First-principles data

La₂Si₂O₇ in the amorphous state, reaction La-O + CH3OH → La-OCH3 + H-O of one molecule with one La-O bond, at one 2.36 Å La–O bond chosen for a low-energy transition state, attacked La bonded to 6 O, leaving O bonded to 1 Si and 2 La at 101° and 165° to that bond, in the product by r2SCAN+rVV10 (remark: a learned potential made the glass; other bonds change too) → net charge on the attacked La by Bader partitioning 2.13 e, partial charge (Bader) on the leaving O -1.51 e, Bader charge of the oxygen from the molecule -1.23 e, partial charge (Bader) on the transferred H 0.65 e
LaAlO₃ in the amorphous state, reaction La-O + H2 → La-H + H-O of one molecule with one La-O bond, site: 2.68 Å La–O bond (typical), attacked La CN 6 (O), leaving O with 1 Al and 3 La neighbours at 92°, 100° and 141° to the bond, transition state by r2SCAN+rVV10 (remark: a learned potential made the glass; other bonds change too; the attacked bond doesn't fully break) → net charge on the attacked La by Bader partitioning 2.14 e, partial charge (Bader) on the leaving O -1.43 e, q_Bader(attacking H of the molecule) -0.59 e, partial charge (Bader) on the transferred H 0.53 e
La₂O₃ in the amorphous state, reaction La-O + NH3 → La-NH2 + H-O of one molecule with one La-O bond, at one 3.6 Å bond picked for a low transition state and for a low product, with the attacked La bonded to 6 O, and the leaving O to 4 La at angles of 75°, 89°, 133° and 148° to the bond, in the product by r2SCAN+rVV10 (remark: a learned potential made the glass; other bonds change too; the molecule falls apart with no barrier; the attacked bond doesn't fully break) → net charge on the attacked La by Bader partitioning 2.10 e, partial charge (Bader) on the leaving O -1.38 e, Bader charge of the nitrogen from the molecule -1.37 e, partial charge (Bader) on the transferred H 0.59 e